DFT results

- Ba(SCN)Cl (P21/m, monoclinic): r2SCAN shifted to the HSE06 gap n (λ = 589 nm, E at 25° to c) 1.73, refractive index for 589 nm light polarised parallel to the b-axis 1.74, RI at 589 nm (vibration direction 15° from a) 2.18
- NaCd2Cl5 (Cmcm, orthorhombic): r2SCAN+rVV10 shifted to the HSE06 gap refractive index at 589 nm for light polarized along a 1.76, refractive index for 589 nm light polarised parallel to the b-axis 1.76, refractive index at 589 nm for light polarized along c 1.78
- BiZnF5 (P21/c, monoclinic): r2SCAN shifted to the HSE06 gap n (λ = 589 nm, E at 32° to c) 1.65, refractive index for 589 nm light polarised parallel to the b-axis 1.66, RI at 589 nm (vibration direction 37° from a) 1.68
- CsLiHfSe3 (Cmcm, orthorhombic): r2SCAN+rVV10 shifted to the HSE06 gap refractive index at 589 nm for light polarized along a 3.15, refractive index for 589 nm light polarised parallel to the b-axis 2.53, refractive index at 589 nm for light polarized along c 2.93